DFT results

## Ti3ZnN (titanium zinc nitride) (Pm-3m), neutral B in an interstitial position (B_i), 35-atom supercell
PBEsol results
density of electronic states g(E) within roughly 0.4 eV on either side of the Fermi level: 0.655 states/eV per atom

## AuCu6In intermetallic (P-6m2), neutral Cu vacancy (V_Cu) (site 1 of 2), 24-atom supercell
r2SCAN results
density of electronic states g(E) within roughly 0.4 eV on either side of the Fermi level: 0.279 states/eV per atom